Computed values

BaPr$_2$Sc$_2$O$_7$ in P4$_2$/mnm by r²SCAN -> mean onsite force constant of the barium atoms 100 N/m, mean onsite force constant of the praseodymium atoms 212 N/m, mean onsite force constant of the scandium atoms 280 N/m, mean onsite force constant of the oxygen atoms 151 N/m
KBrF$_4$ (potassium tetrafluorobromate) in I4/mcm by r²SCAN -> mean onsite force constant of the potassium atoms 41 N/m, mean onsite force constant of the bromine atoms 367 N/m, mean onsite force constant of the fluorine atoms 91 N/m
CsZnBP$_2$O$_8$ in P$\bar{1}$ by r²SCAN -> mean onsite force constant of the cesium atoms 26 N/m, mean onsite force constant of the zinc atoms 201 N/m, mean onsite force constant of the boron atoms 490 N/m, mean onsite force constant of the phosphorus atoms 1043 N/m, mean onsite force constant of the oxygen atoms 393 N/m
Cs$_3$Tl$_2$Cl$_9$ (cesium nonachlorodithallate(III)) in R$\bar{3}$c by r2SCAN+rVV10 -> mean onsite force constant of the cesium atoms 23 N/m, mean onsite force constant of the thallium atoms 149 N/m, mean onsite force constant of the chlorine atoms 55 N/m
BaInGaF$_6$ in P3m1 by r²SCAN -> mean onsite force constant of the barium atoms 69 N/m, mean onsite force constant of the indium atoms 44 N/m, mean onsite force constant of the gallium atoms 363 N/m, mean onsite force constant of the fluorine atoms 98 N/m
Ag2FeScO4 in P-3m1 by r2SCAN+U -> mean onsite force constant of the silver atoms 130 N/m, mean onsite force constant of the iron atoms 193 N/m, mean onsite force constant of the scandium atoms 270 N/m, mean onsite force constant of the oxygen atoms 189 N/m
Ca$_2$Ga$_2$O$_2$Se$_3$ in P$\bar{3}$m1 by r2SCAN+rVV10 -> mean onsite force constant of the calcium atoms 104 N/m, mean onsite force constant of the gallium atoms 232 N/m, mean onsite force constant of the oxygen atoms 181 N/m, mean onsite force constant of the selenium atoms 126 N/m
ZnVO$_3$ in Pnma by r2SCAN+U -> mean onsite force constant of the zinc atoms 132 N/m, mean onsite force constant of the vanadium atoms 315 N/m, mean onsite force constant of the oxygen atoms 200 N/m
monoclinic silver thiocyanate by r²SCAN -> mean onsite force constant of the silver atoms 68 N/m, mean onsite force constant of the carbon atoms 771 N/m, mean onsite force constant of the nitrogen atoms 635 N/m, mean onsite force constant of the sulfur atoms 223 N/m
Rb$_2$NaMnF$_6$ in I4/mmm by r2SCAN+U -> mean onsite force constant of the rubidium atoms 43 N/m, mean onsite force constant of the sodium atoms 65 N/m, mean onsite force constant of the manganese atoms 414 N/m, mean onsite force constant of the fluorine atoms 92 N/m
Cu2Al2TeS3 in C2 by r²SCAN -> mean onsite force constant of the copper atoms 59 N/m, mean onsite force constant of the aluminum atoms 179 N/m, mean onsite force constant of the tellurium atoms 162 N/m, mean onsite force constant of the sulfur atoms 158 N/m
Cs$_3$SbO$_3$ in P2$_1$3 by r2SCAN+rVV10 -> mean onsite force constant of the cesium atoms 43 N/m, mean onsite force constant of the antimony atoms 403 N/m, mean onsite force constant of the oxygen atoms 142 N/m
orthorhombic palladium diselenide in Pbca by r2SCAN+rVV10 -> mean onsite force constant of the palladium atoms 162 N/m, mean onsite force constant of the selenium atoms 154 N/m
Mg$_2$ZnF$_6$ in P$\bar{3}$m1 by r²SCAN -> mean onsite force constant of the magnesium atoms 205 N/m, mean onsite force constant of the zinc atoms 166 N/m, mean onsite force constant of the fluorine atoms 122 N/m
Mn3WO6 in R3 by r2SCAN+U -> mean onsite force constant of the manganese atoms 139 N/m, mean onsite force constant of the tungsten atoms 589 N/m, mean onsite force constant of the oxygen atoms 197 N/m
ScAlV$_2$O$_6$ in P1 by r2SCAN+U -> mean onsite force constant of the scandium atoms 262 N/m, mean onsite force constant of the aluminum atoms 265 N/m, mean onsite force constant of the vanadium atoms 309 N/m, mean onsite force constant of the oxygen atoms 221 N/m